Calculated properties

Crystal & Symmetry & Case & Functional & Remark & Result \\
\hline
Bi3SbTe6 & R-3m & palladium in an interstitial position, chemically ordered alloy & DD-RSH-CAM & this charge state isn't settled & distance from the Pd atom to its nearest neighbour, Te (charge +1) 2.81 Å \\
a-SiO2 with 4.1 F atoms/nm² & - & etch step (*O)SiF3 + HF(g) + H2O(g) → *OH + H2O(g) + SiF4(g) (HF breaking the last Si-O back bond, with H2O as the proton's relay; once the site has reacted with 1 HF), four-coordinate Si site, Si-F = 1.56/1.57/1.57 Å and Si-O = 1.61 Å in the initial state, 1.61 Å bond dissociates, 1.45 nm² periodic cell & r2SCAN+rVV10 & one patch of a glass that a learned potential made; one site of one small amorphous model; the saddle may be that of another motion; the surface is metastable, as it has a lower form & zero-point correction to the activation barrier (from the adsorbed state) 0.00 eV; zero-point correction to the transition-state energy (relative to the separated reactants) 0.18 eV \\
bare α-Al2O3 (0001) substrate & - & F atom (bonded to S; F-S 1.54 Å) of intact adsorbed SF4, areal coverage of 0.73 per square nanometer & r2SCAN ΔSCF on r2SCAN+rVV10 geometries & its lab check passed, but had no case like this; partly dissociated, with a bond stretched by over 18%; at best metastable, as a reacted form is lower; less sure, as electrons probably drifted into a level that the hole pulls down & core-level F 1s binding energy (from the vacuum level of the adsorbate-free surface, calibrated to one measured line) 693.86 eV \\
surface reaction Ir(cyclo[C(CH2CH2)CHCHCHCH])(chd)(ads) → Ir(chd)(ads) + cyclo[C(CH2CH2)CHCHCHCH](ads) on Ir(100) & - & chd: 1,3-cyclohexadiene & RPBE//rev-vdW-DF2 & an adsorbate's ring lies on the surface, and has nearly left its metal & activation barrier from the adsorbed reactant 0.91 eV \\
silicon carbodiimide nitride & Aea2 & copper replacing silicon & r2SCAN with HSE06 band edges & less sure for a partly filled d or f shell; the host's gap may be too narrow; this method missed its lab check & transition level above valence band (-1/-2) 2.65 eV; transition level below conduction band (-1/-2) 3.13 eV \\
bare (110)-oriented molybdenum surface & - & C atom (bonded to 2 H, N and C; one of 2 alike) of intact adsorbed HNEt2, areal coverage of 0.89 per square nanometer & RPBE ΔSCF on r2SCAN+rVV10 geometries & not checked against measurements & core-level C 1s binding-energy shift (relative to C bonded to 2 H, N and C in gaseous HNEt2, after adding the adsorbate-free surface's work function) -0.73 eV \\
titanium diboride & P6/mmm & diffusion of interstitial rhodium & optB86b-vdW on r2SCAN geometries & not checked against measurements & migration barrier (within the (001) plane) 0.73 eV; migration barrier (in all three dimensions) 2.19 eV; energy of the true interstitial above the lowest form, where it takes a host atom's site 0.41 eV; migration barrier as a true interstitial, never resting on a host atom's site 0.32 eV \\
bilayer of GaSe-type Ga2SeTe (Te-Ga-Ga-Se from the bottom) on ZrSe2 in AbC AbbA stacking & - & stacking sequence read from the bottom up, capital letters denote anions, lattice-matched by strain & HSE06 on r2SCAN+rVV10 geometries & not checked against measurements & calculated band gap 0.5 eV \\
HfC & Fm-3m & Ta migration by the vacancy mechanism, on Hf's site, paired with a vacancy of Hf & RPBE on r2SCAN geometries & not checked against measurements & solute-vacancy binding energy (positive if they attract) 0.19 eV \\
MFM capacitor at V = 0 (film: Pca21 HfO2 (001), both electrodes: Mo (110)) & - & 8 cation planes thick, bcc Mo strained to fit the film, abrupt single-domain model, polarization counted from cubic fluorite, with 1/2 O added and 1/2 H added for each outermost cation at its top interface, at the top electrode & TASK on r2SCAN+rVV10 geometries & the same calculation in r2SCAN+rVV10 missed its lab check; includes any change in the interface's bonding & change in the electron barrier on polarization switching (pointing away from the electrode minus toward it) 0.31 eV \\
adsorbate-free hexagonal La2O3(0001) & - & surface O atom (bonded to 3 La, and to Si of the adsorbate; 0.5 Å above the adsorbate-free surface's top heavy atom) beside reacted SiH2Cl2 (split into ClH2Si (on La and O) and Cl (on La)), areal coverage of 0.83 per square nanometer & HSE06 ΔSCF on r2SCAN+rVV10 geometries & its lab check passed, but had no case like this; other products may be lower; a little less sure, as it converged slowly & core-level O 1s binding energy (from the vacuum level of the adsorbate-free surface, calibrated to one measured line) 535.53 eV \\
beta-Ga2O3 & C2/m & S on O's site next to S on O's site, charge +1, spin 1/2, on the O site with 3 Ga at a mean 1.91 Å and the O site with 3 Ga at a mean 1.91 Å, about Ci symmetry, nucleus: S with 3 Ga at 2.22 to 2.36 Å and 1 S at 2.44 Å, part of the defect and with the most spin, mean of 2 alike & HSE06 hybrid DFT & this charge is never the stable one; the isotropic part lacks core polarization & principal ³³S hyperfine value (smallest in size) 77.3 MHz; principal ³³S hyperfine value (middle in size) 79.2 MHz; principal ³³S hyperfine value (largest in size) 191 MHz \\
surface reaction CH3CH2I_ads → CH3CHI_ads + H_ads on Ru(0001) with 5.9 × 10¹⁴ cm⁻² of preadsorbed CH3 & - & periodic surface cell of 1.02 square nanometres & RPBE//rev-vdW-DF2 & the barrier may be too high, as the path starts above the reactants' lowest state; the clean surface's value is doubtful & energy of the transition state less that on the clean surface, both relative to the gas 1.53 eV \\
amorphous In-Zn oxide (In:Zn = 2:1) & - & Zn atom (bonded to 4 O; to 5 O without the defect; 2.36 Å from the defect) at an O vacancy holding one H (charge +1; as H on metal; the missing O was bonded to 3 In and 1 Zn; nearest metals In at 2.1 Å, Zn at 2.4 Å, In at 2.6 Å, In at 2.7 Å and In at 3.0 Å) & r2SCAN meta-GGA & not checked against measurements; a learned potential made the glass; includes a lasting rearrangement of the glass; without the cell's charged background, about 0.2 eV higher per unit of positive charge; with the core hole its sign may differ & initial-state Zn 1s binding-energy shift (relative to its element's mean in the defect-free film) 0.45 eV; initial-state Zn 1s binding-energy shift (relative to the same atom without the defect) 0.51 eV \\
amorphous Ga-Zn oxide (Ga:Zn = 1:5) & - & Zn atom (bonded to 4 O; 3.89 Å from the defect) at an O vacancy (charge +2; the missing O was bonded to 1 Ga and 3 Zn; nearest metals Zn at 1.8 Å, Zn at 2.1 Å, Zn at 2.3 Å, Ga at 2.5 Å and Zn at 3.2 Å) & HSE06 on r2SCAN geometries & such values missed their lab check; a learned potential made the glass & quadrupole coupling C_Q of ⁶⁷Zn -26.5 MHz \\
shorted Hf0.5Zr0.5O2-based FeCAP (Pca21 phase, (001) orientation) with CoSi2(001) electrodes terminated by silicon & - & 8 cation planes thick, ordered alloy, fluorite-type CoSi2 strained to fit the film, abrupt single-domain model, polarization counted from cubic fluorite, with 1/2 N added for each outermost cation at its top interface, polarized away from the top interface & HSE06 band edges on the r2SCAN+rVV10 line-up & this method missed its lab check; the electrode is strained by up to 5.1% & electron barrier (interface that the polarization points away from) 1.62 eV; electron barrier (interface that the polarization points toward) 1.95 eV; hole barrier (interface that the polarization points away from) 4.12 eV; hole barrier (interface that the polarization points toward) 3.78 eV \\
chlorine interstitial (Cl_i) in amorphous In-Zn oxide with In:Zn = 1:2 & - & - & DD-PBE0 & a learned potential made the glass; not checked against measurements; a lower hop is often missed; one hop doesn't show how mobile it is; the sites that gave a value needn't be typical & standard deviation over sites of the lowest single-hop barrier (charge -1, Cl moves to another place) 0.23 eV \\
amorphous indium-zinc oxide (1:5 In:Zn) & - & Zn atom (neighbours O at 1.94, 1.97 and 1.97 Å; H at 1.69 Å; nearest metal Zn at 2.90 Å; 1.69 Å from the defect) at two interstitial H from a split H2 (charge 0; as one H on metal and a hydroxyl; the metals nearest to either H are Zn at 1.7 Å, Zn at 1.7 Å, Zn at 2.3 Å, Zn at 2.4 Å and Zn at 2.6 Å) & r2SCAN meta-GGA & not checked against measurements; a learned potential made the glass; with the core hole its sign may differ & initial-state Zn 1s binding-energy shift (relative to its element's mean in the defect-free film) 0.36 eV; initial-state Zn 1s binding-energy shift (relative to the same atom without the defect) 0.23 eV \\
aqueous cleavage of the Si-O bond of Si(OH)3-OH by water (helped by H2PO4⁻) & - & 3 extra explicit H2O, [etchant] = 1 M, associative pathway & ωB97M-V/SMD//B3LYP-D4 & this method missed its lab check; in ωB97M-V/SMD it lies below a neighboring minimum, so is no barrier from that side & Gibbs energy of the first transition state relative to the separated reactants (Si-O forms and H transfer, 25 °C) 57.0 kJ/mol \\
wurtzite AlN & P63mc & As on N's site, net spin 2 μB at charge +2 and 1 μB at charge +1 & HSE06 hybrid DFT & the spin is unsure & transition level above valence band (+2/+1) 0.62 eV; transition level below conduction band (+2/+1) 4.98 eV \\
La-for-Ta substitution in amorphous TaC & - & site-averaged & r2SCAN meta-GGA & not checked against measurements; a learned potential made the glass; sites were chosen for an easy hop of the host's atom & binding energy to a neighbouring Ta vacancy (positive if they attract) 2.04 eV \\
bare anatase TiO2(101) & - & ordered monolayer of the carboxylic acid C7HF5O2 (R-COOH → RCOO* + H*, R = pentafluorophenyl, H* on a surface anion), 2.58 molecules per nm², 1 per cell & BEEF-vdW on rev-vdW-DF2 geometries & not checked against measurements & reaction energy per molecule (from the uncoated surface and the gas, negative if favourable) -1.32 eV \\
elemental iron & Im-3m & cleavage fracture on a (100) plane decorated with Sn_Fe substitutional defects, 3.22 Sn atoms/nm² (1 per 4 primitive surface cells), charge-neutral supercell, cleaved between atomic layers 1.39 Å apart & r2SCAN on rescaled PBEsol geometries & not checked against measurements & relaxed work of separation (both faces together) 3.88 J/m² \\
hexagonal gallium mononitride & - & nitrogen–boron complex (N_i–B_Ga), defect charge 0, Cs point symmetry & PBEsol at r2SCAN's lattice & - & bond length N-N (at the defect) 1.358 Å; bond length B-N (the shortest at the defect) 1.500 Å \\